Al4AsP3 in #215 | RPBE (remark: doubtful: it includes the strain energy of another functional's geometry) | energy of mixing from AlAs and AlP in the F-43m structure 6.224 meV/atom
Al2AsP in #115 | PBEsol+D3 | energy of mixing from AlAs and AlP in the F-43m structure 6.763 meV/atom